Computed values

r²SCAN+U+rVV10 predicts that Mn3Ga2Cl8 in C2/m, #12 has a conduction-band effective mass at 2° from the normal to the (001) plane of 3.9 m_e, an electron effective mass me* at 2° from a of 7.5 m_e and a b-axis electron effective mass of 16 m_e.